First-principles data

With r²SCAN+rVV10, we obtain for tetragonal RuAl₂ intermetallic (No. 139) (remark: doubtful: it includes the strain energy of another functional's geometry) a formation energy of -0.7 eV per atom.
With PET-MAD-S 1.6 (machine-learned potential), we obtain for orthorhombic Zn₄SeS₂Te (No. 38) a formation energy of -0.8 eV per atom.
Calculations on monoclinic Pt₂Pd₂GeSi₃ (No. 6) with PET-MAD-S 1.6 (machine-learned potential) yield a formation energy of -0.6 eV per atom.
Calculations on trigonal Cd₆S₃TeSe₂ (No. 157) with vdW-DF-cx yield a formation energy of -0.6 eV per atom.
Calculations on Hf2Au (I4/mmm) with GGA-PBE yield a formation energy of -0.4 eV per atom.
Calculations on WMo3TeS4Se3 (Pm) with DFT-LDA (remark: doubtful: it includes the strain energy of another functional's geometry) yield a formation energy of -0.8 eV per atom.
Calculations on monoclinic Cu₄CdMgSi₂Se₈ (No. 6) with MACE-MPA-0 (machine-learned potential) yield a formation energy of -0.5 eV per atom.
With DFT-LDA, we obtain for Al5P4As (I-4) (remark: doubtful: it includes the strain energy of another functional's geometry) a formation energy of -0.6 eV per atom.
With GGA-PBE, we obtain for rhombohedral Ga₇AsP₃Sb₃ (No. 146) a formation energy of -0.3 eV per atom.
With LAK, we obtain for a 2D form of trigonal zirconium tin selenide ZrSn₃Se₈ (No. 164) (1-layer slab) (remark: doubtful: it includes the strain energy of another functional's geometry) a formation energy of -0.5 eV per atom.
With MACE-MPA-0 (machine-learned potential), we obtain for Fe2P-type Pt2Ge (P-62m) a formation energy of -0.3 eV per atom.
With GGA-PBEsol, we obtain for tetragonal Nb₂W₂Mo intermetallic (No. 139) (remark: doubtful: it includes the strain energy of another functional's geometry) a formation energy of -0.1 eV per atom.
With GGA-PBEsol, we obtain for a 2D form of monoclinic Sb₃GaSe₂Te₄ (No. 8) (1-layer slab) (remark: doubtful: it includes the strain energy of another functional's geometry) a formation energy of -0.2 eV per atom.
With SCAN, we obtain for tetragonal SrSnPb₂ intermetallic (No. 123) (remark: doubtful: it includes the strain energy of another functional's geometry) a formation energy of -0.5 eV per atom.
With GGA-PBEsol, we obtain for monoclinic CoP₂ (cobalt diphosphide) (No. 14) (remark: doubtful: it includes the strain energy of another functional's geometry) a formation energy of -0.7 eV per atom.
Calculations on Li3As (P6/mmm) with GGA-PBE yield a formation energy of -0.6 eV per atom. Measurements on Li3As (P63/mmc) find a formation enthalpy of -340 kJ/mol, or -0.881 eV/atom.